Computed values

orthorhombic WTiSi4 (Amm2) (-1.2% uniaxial strain along [001]) was studied in r²SCAN, where its maximum distance from Ti to its first-shell neighbors equals 2.682 angstrom and its avg. transverse strain ε_T equals 0.330 %.
Within GGA-PBEsol, monoclinic TiBa2OF6 (Cc) (+3% uniaxial strain along [010]) is found to have a maximum distance from Ti to its first-shell neighbors of 2.037 angstrom and an avg. transverse strain ε_T of -0.971 %.
Within LDA, TiMo (Cmmm) is found to have a maximum distance from Ti to its first-shell neighbors of 3.116 angstrom.
Within GGA-PBE, orthorhombic TiPbO2S (Amm2) is found to have a maximum distance from Ti to its first-shell neighbors of 1.782 angstrom.